DFT results

crystal; system; method; remark; result
Ir at an Cu site in a-Cu₅₀Ta₅₀; sample mean, one value per site; PBEsol on r2SCAN geometries; "not checked against measurements; a learned potential made the glass; only 2 sites gave a value"; energy of substitution with Ir and Cu chemical potentials taken from the bulk elements -1.18 eV
single nitrogen atom substituted into the ruthenium lattice 4.6 Å beneath the (101̄0) face; off-site relaxation of N; BEEF-vdW on rescaled rev-vdW-DF2 geometries; the same calculation in rev-vdW-DF2 missed its lab check on pure metals; substitution energy of N for Ru (N referenced to gas-phase NH₃ minus 3/2 H₂, Ru to solid Ru) 4.12 eV
Ag in place of one Rh atom in the top plane of the Rh(110) surface; -; RPBE on rescaled rev-vdW-DF2 geometries; the same calculation in rev-vdW-DF2 missed its lab check on pure metals; "substitution energy E_sub (Ag on the Rh site, elemental solid reference states) -0.26 eV; seg. energy (ref. like site at depth 5.2 Å, negative favors this site) -1.38 eV"
B in place of one Si atom 0.6 Å below the Si-terminated hexagonal MoSi2(10-11) surface; -; BEEF-vdW on rescaled rev-vdW-DF2 geometries; the same calculation in rev-vdW-DF2 missed its lab check on pure metals; "substitution energy of B for Si (B referenced to gas-phase BH₃ minus 3/2 H₂, Si to solid Si) 0.38 eV; seg. energy (ref. like site at depth 4.5 Å, negative favors this site) -0.18 eV"
Ge in place of one Al atom in the top plane of the Al(111) surface; -; RPBE on rescaled rev-vdW-DF2 geometries; the same calculation in rev-vdW-DF2 missed its lab check on pure metals; "substitution energy E_sub (Ge on the Al site, elemental solid reference states) 0.10 eV; seg. energy (ref. like site at depth 4.7 Å, negative favors this site) -0.35 eV"
W in place of one Al atom 2.1 Å below the Al/Ni-terminated NiAl(110) surface; -; rev-vdW-DF2; this method missed its lab check on pure metals; "substitution energy E_sub (W on the Al site, elemental solid reference states) 1.98 eV; seg. energy (ref. like site at depth 4.2 Å, negative favors this site) -0.40 eV"
substitutional F at a top-layer Si site of the Si-terminated CoSi₂(111) surface; -; r2SCAN+rVV10 on rescaled rev-vdW-DF2 geometries; "the same calculation in rev-vdW-DF2 missed its lab check on pure metals; the thin clean slab is slightly more stable with its upper planes slid"; "substitution energy ΔE_sub (F source: HF gas minus 0.5 H₂, Si sink: solid Si) 1.34 eV; seg. energy (ref. like site at depth 6.1 Å, negative favors this site) -1.78 eV"
one S atom filling a single Al vacancy 4.1 Å beneath the Al/Co-terminated (110) facet of CoAl; -; RPBE on rescaled rev-vdW-DF2 geometries; the same calculation in rev-vdW-DF2 missed its lab check on pure metals; substitutional formation energy E_f (μ_S from gaseous H₂S minus H₂, μ_Al from bulk solid Al) 2.86 eV